[r2SCAN with HSE06 band edges] CaBi₂O₄ (#15), vacant Bi site (VBi), Wyck. 8f, x/a = 0.08, y/b = 0.26, z/c = 0.99 (remark: further charges may be stable): unpaired electrons (charge +2) = 1, unpaired electrons (charge +1) = 2, unpaired electrons (charge 0) = 1, unpaired electrons (charge -1) = 0.00, unpaired electrons (charge -2) = 1, unpaired electrons (charge -3) = 0.00
[HSE06] Ca₅P₃F (#193), (101̄0) facet, terminated by P over Ca, from the bulk band edges: ionization potential = 4.1 eV
[r2SCAN+rVV10 with HSE06 band edges] As₂Se₃ (#2), Br-on-Se substitution (BrSe), Wyckoff 2i, at 0.32 0.78 0.89 in direct coordinates: zero phonon line (electron capture at charge +1) = 1.07 eV, relaxation energy (electron capture at charge +1) = 0.54 eV, mean phonon energy (electron capture at charge +1) = 11 meV, lower bound on the Huang Rhys factor (electron capture at charge +1) = 48.7, classical barrier to nonradiative capture (electron capture at charge +1) = 0.14 eV, emission peak if radiative (electron capture at charge +1) = 0.54 eV
[r²SCAN] wurtzite AlN (P63mc), B on Al's site next to Be on Al's site: lowest energy found relative to the nearest pair (charge -1, 4.37 Å apart) = -0.02 eV